DFT results

At the r2SCAN+rVV10 level, Br on the Sb site in ordered AlSb0.5As0.5 in P-4m2 (alloy with an ordered atomic arrangement) shows a Q_Bader(Br), q = +2 of -0.88 e and a Q_Bader(Br), q = 0 of -0.92 e.